Computed values

When Ti2PtCu [P4/mmm] is calculated with SCAN, the density of states N(E) averaged over approximately EF ± 0.2 eV is 1.029 states/eV per atom and the ⟨vF⟩ is 2.923 10⁵ m/s.

When ordered Ge2.5Si0.5N4 [Pm, monoclinic] ([001] axis strained uniaxially by +1%) is calculated with DFT (PBE) (remark: doubtful), the directional harmonic mean hole mass ⟨1/mh*⟩⁻¹ is 5.834 m_e.

We ran DFT (PBEsol) on AlCoMnTa [F-43m, cubic] (remark: doubtful: the gap is so narrow that the bands may be crossed or inverted) and found that its theoretical minimum direct band gap is 0.142 eV.

When Mo2Ti [Fmmm, orthorhombic] is calculated with DFT (PBEsol), the longest Ti bond length in the first coordination shell is 2.744 Å.

When ordered W0.5Mo0.5Te2 [P-6m2, hexagonal] ((0001) biaxial strain, ε = +4.5%) is calculated with rev-vdW-DF2, the mean biaxial stress (tension positive) is 5.888 GPa.

We ran DFT (PBE) on CaHfPt2 [Amm2] and found that its theoretical E_gap is 0.00 eV.

We ran DFT (PBEsol) on NiIrNb2Si2 [R-3m, rhombohedral] and found that its volumetric mass density is 8.373 g/cm3, its mean NN distance is 2.466 Å, its lattice constant a is 3.880 Å, its c-axis lattice parameter is 22.50 Å and its mean Ir-site bond distance (CN = 6) is 2.535 Å.

When Sn3TiS7Se [P3m1, trigonal] (under uniaxial strain of -4.5% in the [11-20] direction, other dimensions fixed) is calculated with rev-vdW-DF2 (remark: doubtful), the elastic strain energy is 19.36 meV per atom.

When SbTaO4 [Cmmm, orthorhombic] is calculated with B3LYP, the theoretical E_gap is 2.25 eV. Experimentally, SbTaO4 (phase not stated) has a band gap of 3.7 eV (powder).

We ran PBE+D3(BJ) on W3NbSe8 [Pmm2, orthorhombic] ([100] axis strained uniaxially by -2%) and found that its average volume per atom is 19.8 A^3/atom.

We ran SevenNet-0+D3(BJ) (machine-learned potential) on Sb2SSeI2 [Pmn21, orthorhombic] and found that its formation enthalpy is -0.53 eV per atom.

We ran MACE-MPA-0 (machine-learned potential) on In2GaAlP4 [P-42m] and found that its elastic modulus C44 is 49.49 GPa, its VRH Poisson's ratio is 0.296, its empirically estimated Vickers hardness is 5.759 GPa, its vL (polycrystal) is 5.773 km/s, its isotropic aggregate VS is 3.106 km/s and its ΘD (elastic) is 359.7 K.

We ran DFT (PBE) on Mn2FeNi3 [Cmmm] and found that its net magnetic moment μ is 0.81 μ_B/atom.

When TaNbCo4 [P-6m2] (-1% biaxial strain in the (0001) plane) is calculated with PET-OMat-S (machine-learned potential), the average volume per atom is 12.5 A^3/atom.

When TiFe2BaO6 [R3, rhombohedral] is calculated with DFT-LDA, the theoretical E_gap is 0.56 eV.

We ran HSE06 hybrid DFT on HgBaF4 [R-3m, rhombohedral] and found that its theoretical minimum direct band gap is 4.399 eV.

When molybdenum (Mo) [Im-3m, cubic] is calculated with r2SCAN meta-GGA, the density of states N(E) averaged over approximately EF ± 0.2 eV is 0.568 states/eV per atom and the ⟨vF⟩ is 8.215 10⁵ m/s.

When a 2D sheet of MnCdCl4 (both in-plane lattice constants changed by +2.4%) is calculated with PW91, the largest atomic spin magnetic moment is 4.672 μB, the elastic strain energy is 5.988 meV per atom and the average in-plane stress (tensile positive) is 0.910 N/m.

We ran RPBE on W3NbS8 [P-6m2, hexagonal] (under uniaxial strain of +2% in the [0001] direction, other dimensions fixed) and found that its density of states N(E) averaged over approximately EF ± 0.4 eV is 0.188 states/eV per atom.

When Ti2MgCaO6 [Imm2, orthorhombic] is calculated with DFT (PBE), the formation enthalpy is -2.97 eV per atom.

When Li16Sb2N8O [R-3, rhombohedral] is calculated with DFT (PBE), the theoretical minimum direct band gap is 2.413 eV.

When a 2D sheet of gallium(II) telluride (GaTe) is calculated with r2SCAN+rVV10, the directional harmonic mean hole mass ⟨1/mh*⟩⁻¹ is 2.099 m_e.

We ran PET-OMat-S (machine-learned potential) on AlBNSb [P3m1, trigonal] (at 5 GPa) and found that its average volume per atom is 14.2 A^3/atom.

When SrHg2 [P6/mmm] is calculated with DFT (PBEsol), the elastic modulus C33 is 34.06 GPa, the elastic modulus C44 is 13.83 GPa, the VRH Poisson's ratio is 0.312, the vL (polycrystal) is 2.461 km/s, the isotropic aggregate VS is 1.287 km/s and the ΘD (elastic) is 141.4 K.

We ran DFT-LDA on TiGe [F-43m, cubic] and found that its average volume per atom is 23.2 A^3/atom.

We ran DFT-LDA on Al2BiLaO6 [R32, rhombohedral] and found that its me* is 0.28 m_e.

When Fe3Ge [Pm-3m, cubic] is calculated with r2SCAN meta-GGA (remark: doubtful), the lowest ω_opt(Γ) (< 0 if imaginary) is 192.5 cm⁻¹.

When NiAs-type CuSn [P63/mmc, hexagonal] (under uniaxial strain of +1% in the [0001] direction, other dimensions fixed) is calculated with DFT (PBEsol) (remark: without LO-TO splitting), the highest Γ-point phonon frequency is 225 cm⁻¹.

When ordered BaZr0.5Ti0.5O3 [Fm-3m, cubic] ([001] axis strained uniaxially by -3.6%) is calculated with rigid-ion Morse (force field), the elastic strain energy is 12.09 meV per atom and the σ (uniaxial, tension positive) is -8.301 GPa.

When Pb6SnS7 [R-3] is calculated with PET-OMAD-S (machine-learned potential), the average volume per atom is 25.4 A^3/atom.

We ran MEAM (force field) on Fe3Mn2 [Fmmm, orthorhombic] ([010] axis strained uniaxially by +1.2%) and found that its average volume per atom is 12.0 A^3/atom.

We ran r2SCAN meta-GGA on InBSb2 [R3m] (at 1.5 GPa) (remark: doubtful) and found that its ⟨vF⟩ is 4.367 10⁵ m/s.